Simulation summary

crystal; system; theory; remark; harmonic vibrational frequency of the band's lowest mode [cm⁻¹]; harmonic frequency ω of the band's highest-frequency mode [cm⁻¹]; harmonic frequency (E ⊥ surface) [cm⁻¹]; ν̃_harm for in-plane polarised light [cm⁻¹]
Si₀.₅Ge₀.₅(100), dimers OH-terminated on Si and H-terminated on Ge, alternating sides along the row; "band of the rock of CH3 bonded to Si (the highest in wavenumber of 3 such; 3 modes per cell) at the reacting site after the step O-H* + SiMe3(NMe2) → O-SiMe3* + HNMe2, slab model with a cell area of 1.2 nm²"; r2SCAN+rVV10; "one random arrangement of the alloy; the product may have lower forms"; 856; 877; 876; 866